Calculations on the (100) surface of In$_{4}$GaP$_{2}$As$_{3}$ in C2 (9.3 Å film) with HSE06 hybrid DFT yield a computed direct band gap of 1.633 eV.

Calculations on the (001) surface of calcium diselenite in C2/c (5.4 Å film) with HISS yield a computed direct band gap of 5.924 eV.

Calculations on the (11$\bar{2}$0) surface of In$_{2}$Ga$_{3}$AsSb$_{4}$ in R3m (4.4 Å film) with r2SCAN+D3(BJ) yield a computed direct band gap of 1.647 eV.

Calculations on LaAuO in R-3m with r2SCAN meta-GGA yield a computed direct band gap of 1.601 eV.